DFT results

| crystal | system | functional | minimum optical phonon frequency ω_min at the Γ point (imaginary modes negative) [1/cm] |
|---|---|---|---|
| cassiterite (tin dioxide) | +3.6% (001) biaxial strain | BLYP | 112.6 |